Computed values

rosiaite-type PbSb2O6, wavelength: 589
functional: HSE06 with independent particles
HSE06 absorption coefficient at 589 nm: 0 per μm
HSE06 high-frequency dielectric constant in the independent-particle approximation: 3.78
constringence from HSE06 hybrid-functional bands: 27.3

La2Zr2O5S2 (I4/mmm), wavelength: 589
functional: HSE06 with independent particles
HSE06 absorption coefficient at 589 nm: 0 per μm
HSE06 high-frequency dielectric constant in the independent-particle approximation: 4.58
constringence from HSE06 hybrid-functional bands: 25.7